Calculated properties

## YSc2N3 [I4/mmm], (110) surface plane, 4.6-Å-thick slab
r²SCAN results
electron affinity (EA): 2.25 eV

## Co3NiSi2 [P2_1/m], (010) surface plane, 5.5-Å-thick slab
DFT-LDA results
DOS within ~0.2 eV of EF: 1.242 states/eV per atom